[LAK] InScO₃ in P3m1, no. 156: C11 = 266.0 GPa, C12 = 172.2 GPa, C13 = 95.82 GPa, C33 = 178.5 GPa, C44 = 44.82 GPa
[SevenNet-l3i5 (machine-learned potential)] Sr2YNbO6 in P4/mmm: C11 = 283.1 GPa, C12 = 69.21 GPa, C13 = 52.16 GPa, C33 = 279.1 GPa, C44 = -102.7 GPa
[PBE] TiPtSi₂ in P4/mmm, no. 123 (remark: doubtful: the cell is unstable against strain in DFT): C11 = 172.2 GPa, C12 = 195.2 GPa, C13 = 132.0 GPa, C33 = 233.6 GPa, C44 = 23.35 GPa
[PET-OMat-S (machine-learned potential)] MnNiGeSn in F-43m: C11 = 53.91 GPa, C12 = 94.39 GPa, C44 = -12.71 GPa
[PBEsol] NaClF₂ in R-3m, no. 166 (remark: doubtful: the cell is unstable against strain in DFT): C11 = -16.47 GPa, C12 = 50.92 GPa, C13 = 24.18 GPa, C33 = 112.8 GPa, C44 = -23.13 GPa
[MACE-MPA-0 (machine-learned potential)] Ca₂AuInO₄ in P4/mmm, no. 123: C11 = 216.2 GPa, C12 = 159.1 GPa, C13 = 5.88 GPa, C33 = 123.6 GPa, C44 = -1.20 GPa
[PBEsol] SnZnSSe in R3m, no. 160 (remark: doubtful: the cell is unstable against strain in DFT): C11 = 68.19 GPa, C12 = 45.43 GPa, C13 = 4.41 GPa, C33 = 8.01 GPa, C44 = -2.59 GPa
[RPBE] HgBe2S3 in P63mc (remark: doubtful): C11 = 38.17 GPa, C12 = 45.15 GPa, C13 = 25.09 GPa, C33 = 174.0 GPa, C44 = 20.55 GPa
[PET-OMat-S (machine-learned potential)] MnCd2Al in Fm-3m: C11 = 41.34 GPa, C12 = 72.97 GPa, C44 = 24.38 GPa
[PET-OMAD-S (machine-learned potential)] InWO₂ in R-3m, no. 166: C11 = 151.5 GPa, C12 = 127.0 GPa, C13 = -23.14 GPa, C33 = 71.47 GPa, C44 = -17.17 GPa
[PBE] YGaAl₂N₄ in P3m1, no. 156 (remark: doubtful: the cell is unstable against strain in DFT): C11 = 261.4 GPa, C12 = 86.95 GPa, C13 = 93.44 GPa, C33 = 283.6 GPa, C44 = -18.22 GPa
[PET-MAD-S 1.6 (machine-learned potential)] cadmium metal (Cd) in I4/mmm, no. 139: C11 = 41.15 GPa, C12 = 46.33 GPa, C13 = 39.75 GPa, C33 = 144.2 GPa, C44 = 14.54 GPa